Simulation summary

[r2SCAN+rVV10] glassy SnO2-Ga2O3-WO3 (molar ratio 61.5:18.3:20.1) (remark: a learned potential made the glass): ⟨Z*⟩ of Ga = 3.17 e, ⟨Z*⟩ of O = -2.05 e, ⟨Z*⟩ of Sn = 4.25 e, ⟨Z*⟩ of W = 5.63 e
[hybrid DFT (HSE06)] glassy N18.18O45.45Si36.36, nitrogen-on-oxygen antisite defect, site average (remark: this method failed its lab check in oxides; a learned potential made the glass; HSE06 spreads holes too much in silica): (0/1-) acceptor level above the valence band = 1.91 eV, (0/1-) acceptor level below the conduction band = 3.54 eV